Simulation summary

| crystal | system | functional | remark | result |
|---|---|---|---|---|
| thermal ALD of Co on Co(0001) from CoCp2, then O2, then CH3OH | doses: 10 Pa for 2 s then 100 Pa for 10 s then 100 Pa for 10 s, with 5 s purges | a mean-field microkinetic model on r2SCAN+rVV10//rev-vdW-DF2 (worse than guessing on published processes) | this model missed its lab check; the model has no sink for the precursor's carbon, so any that stays limits growth; saturation is unsure, as dense layers rebuild the surface; self-limited growth, with solid C favoured | net Co growth per cycle at 200 °C 0.81 atoms/nm² |
| thermal atomic layer deposition of CoSi2 on the Co/Si-terminated CoSi2(110) surface with cyclopentadienylcobalt dicarbonyl followed by SiCl4 and then H2 | doses: 10 Pa for 2 s then 100 Pa for 10 s then 100 Pa for 10 s, with 5 s purges | a mean-field microkinetic model on RPBE//rev-vdW-DF2 (worse than guessing on published processes) | this model missed its lab check; the precursor already loosens a ligand as it lands; the model has no sink for the precursor's carbon, so any that stays limits growth; self-limited growth, off the film's composition | net Co growth per cycle at 400 °C 1.4 atoms/nm²; net Si growth per cycle at 400 °C 0.00 atoms/nm² |